Computed values

formula; space group; functional; bulk elastic modulus [GPa]
CuGa₂PS₂; No. 119; r2SCAN meta-GGA; 86
Ba₃PbTi₂Nb₂O₁₂; No. 107; MACE-MPA-0 (machine-learned potential); 141
Sc₄Pb₅Ge₃; No. 8; PET-MAD-S 1.6 (machine-learned potential); 64
K₂PbGe₂Se₄; No. 12; MACE-MPA-0 (machine-learned potential); 18